First-principles data

Q: What does HSE06 hybrid DFT give for interstitial Cu in amorphous TeO2 (mean over sites) (remark: this method missed its lab check; a learned potential made the glass; only 1 of 6 sites gave a value)?
A: The vertical level above valence band (charge +3 to +2) is 2.35 eV and the vertical level below conduction band (charge +3 to +2) is 1.53 eV.

Q: What does HSE06 hybrid DFT give for a copper interstitial in a-Hf<sub>12.5</sub>Al<sub>25</sub>O<sub>62.5</sub> (⟨…⟩ over sites) (remark: this method missed its lab check; a learned potential made the glass; only 2 of 6 sites gave a value)?
A: The vertical level above valence band (charge 0 to +1) is 2.88 eV, the vertical level below conduction band (charge 0 to +1) is 2.93 eV, the vertical level above valence band (charge 0 to -1) is 5.61 eV and the vertical level below conduction band (charge 0 to -1) is 0.20 eV.

Q: What does HSE06 hybrid DFT give for an antimony-for-titanium substitution in a-Ti<sub>33.33</sub>O<sub>66.67</sub> (⟨…⟩ over sites) (remark: this method missed its lab check; a learned potential made the glass)?
A: The vertical level above valence band (charge 0 to +1) is 1.66 eV, the vertical level below conduction band (charge 0 to +1) is 2.59 eV, the vertical level above valence band (charge 0 to -1) is 3.57 eV, the vertical level below conduction band (charge 0 to -1) is 0.68 eV, the vertical level above valence band (charge -1 to 0) is 1.01 eV and the vertical level below conduction band (charge -1 to 0) is 3.23 eV.

Q: What does HSE06 hybrid DFT give for V on Si's site in amorphous Si2N2O (mean over sites) (remark: this method missed its lab check in oxides; a learned potential made the glass; often inside a band)?
A: The vertical level above valence band (charge -1 to -2) is 5.14 eV and the vertical level below conduction band (charge -1 to -2) is -0.55 eV.

Q: What does HSE06 hybrid DFT give for a missing oxygen atom in a-La<sub>18.18</sub>Si<sub>18.18</sub>O<sub>63.64</sub> (⟨…⟩ over sites) (remark: this method missed its lab check; a learned potential made the glass; only 2 of 6 sites gave a value)?
A: The vertical level above valence band (charge -1 to -2) is 6.39 eV and the vertical level below conduction band (charge -1 to -2) is -0.37 eV.

Task: estimate the HSE06 hybrid DFT result for Ge on Al's site in amorphous AlN (mean over sites) (remark: this method missed its lab check in oxides; a learned potential made the glass).
Answer: vertical level above valence band (charge 0 to +1) 0.44 eV, vertical level below conduction band (charge 0 to +1) 3.09 eV, vertical level above valence band (charge 0 to -1) 3.01 eV, vertical level below conduction band (charge 0 to -1) 0.52 eV, vertical level above valence band (charge -1 to 0) 0.98 eV and vertical level below conduction band (charge -1 to 0) 2.57 eV

Task: estimate the HSE06 hybrid DFT result for interstitial O in amorphous In2O3 (mean over sites) (remark: this method missed its lab check; a learned potential made the glass).
Answer: vertical level above valence band (charge -2 to -1) 0.27 eV and vertical level below conduction band (charge -2 to -1) 1.86 eV

Q: What does HSE06 hybrid DFT give for a thallium-for-zirconium substitution in a-Zr<sub>33.33</sub>O<sub>66.67</sub> (⟨…⟩ over sites) (remark: this method missed its lab check; a learned potential made the glass)?
A: The vertical level above valence band (charge -2 to -1) is 2.23 eV, the vertical level below conduction band (charge -2 to -1) is 2.98 eV, the vertical level above valence band (charge -2 to -3) is 4.20 eV, the vertical level below conduction band (charge -2 to -3) is 1.01 eV, the vertical level above valence band (charge -3 to -2) is 1.60 eV and the vertical level below conduction band (charge -3 to -2) is 3.61 eV.

Q: What does HSE06 hybrid DFT give for a missing oxygen atom in a-Hf<sub>33.33</sub>O<sub>66.67</sub> (⟨…⟩ over sites) (remark: this method missed its lab check; a learned potential made the glass; only 3 of 12 sites gave a value)?
A: The vertical level above valence band (charge +2 to +1) is 5.38 eV and the vertical level below conduction band (charge +2 to +1) is 0.20 eV.

Task: estimate the HSE06 hybrid DFT result for a fluorine-for-oxygen substitution in a-Zr<sub>18.18</sub>Al<sub>18.18</sub>O<sub>63.64</sub> (⟨…⟩ over sites) (remark: this method missed its lab check; a learned potential made the glass; only 2 of 6 sites gave a value).
Answer: vertical level above valence band (charge 0 to +1) 3.46 eV, vertical level below conduction band (charge 0 to +1) 1.90 eV, vertical level above valence band (charge -1 to 0) 3.35 eV and vertical level below conduction band (charge -1 to 0) 2.14 eV

Q: What does HSE06 hybrid DFT give for Ag on Hf's site in amorphous HfSiO4 (mean over sites) (remark: this method missed its lab check; a learned potential made the glass; only 3 of 6 sites gave a value)?
A: The vertical level above valence band (charge -1 to 0) is 0.25 eV and the vertical level below conduction band (charge -1 to 0) is 5.72 eV.

Q: What does HSE06 hybrid DFT give for a gold-for-silicon substitution in a-Si<sub>33.33</sub>O<sub>66.67</sub> (⟨…⟩ over sites) (remark: this method missed its lab check; a learned potential made the glass; HSE06 spreads holes too much in silica; often inside a band)?
A: The vertical level above valence band (charge -1 to -2) is 7.82 eV and the vertical level below conduction band (charge -1 to -2) is -0.32 eV.

Task: estimate the HSE06 hybrid DFT result for a carbon interstitial in a-Al<sub>40</sub>O<sub>60</sub> (⟨…⟩ over sites) (remark: this method missed its lab check; a learned potential made the glass).
Answer: vertical level above valence band (charge +3 to +2) 3.75 eV, vertical level below conduction band (charge +3 to +2) 1.71 eV, vertical level above valence band (charge +2 to +1) 5.14 eV, vertical level below conduction band (charge +2 to +1) 0.40 eV, vertical level above valence band (charge +1 to +2) 1.31 eV and vertical level below conduction band (charge +1 to +2) 4.15 eV

Q: What does HSE06 hybrid DFT give for a silicon-for-oxygen substitution in a-La<sub>20</sub>Al<sub>20</sub>O<sub>60</sub> (⟨…⟩ over sites) (remark: this method missed its lab check; a learned potential made the glass)?
A: The vertical level above valence band (charge -1 to -2) is 5.00 eV, the vertical level below conduction band (charge -1 to -2) is 0.27 eV, the vertical level above valence band (charge -2 to -1) is 2.79 eV and the vertical level below conduction band (charge -2 to -1) is 2.48 eV.

Q: What does HSE06 hybrid DFT give for Al on Si's site in hydrogenated amorphous silicon, with 10% H (mean over sites) (remark: this method missed its lab check in oxides; a learned potential made the glass; only 1 of 6 sites gave a value)?
A: The vertical level above valence band (charge -1 to 0) is 0.46 eV and the vertical level below conduction band (charge -1 to 0) is 1.09 eV.

Task: estimate the HSE06 hybrid DFT result for a carbon interstitial in a-La<sub>40</sub>O<sub>60</sub> (⟨…⟩ over sites) (remark: this method missed its lab check; a learned potential made the glass; often inside a band).
Answer: vertical level above valence band (charge +2 to +3) -0.07 eV and vertical level below conduction band (charge +2 to +3) 4.86 eV